Formula; Symmetry; System; Theory; Result; experimental value
CsSrCO3F; P-6m2; (11-20) in-plane biaxial strain of +1.5%; HSE; calculated direct band gap 5.987 eV; -
HgGa2Se4; P-42m; -; GW (G₀W₀@r2SCAN); calculated direct band gap 1.766 eV; HgGa2Se4 (thiogallate, I-4): smallest direct gap 1.95 eV (300 K, optical)
Cs3Li3Bi2; R-3m; -; DD-r2SCANH; calculated direct band gap 2.038 eV; -
Li2NaTaS4; P-42m; +1.5% biaxial strain in the (001) plane; HSE; calculated direct band gap 4.319 eV; -
Pb4SnSe2Te3; R3m; (0001) in-plane biaxial strain of -1.5%; TM; calculated direct band gap 0.450 eV; -
ZnIn2GeN4; I-42m; -; HSE; calculated direct band gap 1.537 eV; -
Na2Pb2S3; C2/m; +1.5% uniaxial strain parallel to [001]; r²SCAN; calculated direct band gap 1.687 eV; -
Ca6ZrSe8; Fm-3m; -; HSE; calculated direct band gap 2.540 eV; -
Ba3SrZn2P2Sb2; Pm; -; HSE12s; "calculated direct band gap 1.077 eV; harmonic mean of the directional hole effective masses 0.223 mₑ"; -
ordered CaS0.5Se0.5; R-3m; +1.5% uniaxial strain parallel to [0001]; HSE; calculated direct band gap 3.955 eV; -
SrLaNaSSe2; Cmcm; -; HSE; calculated direct band gap 2.903 eV; -
ordered NaBr0.5I0.5; R-3m; -; GLLB-SC; calculated direct band gap 6.350 eV; -